Computed values

| crystal | symmetry | theory | result |
|---|---|---|---|
| La₂Zn₆In intermetallic | #164 | r2SCAN | incompressibility 68 GPa |
| F1 Rb1 S2 Zr1 | #11 | r2SCAN+rVV10 | cell volume per atom 24.4 A^3/atom |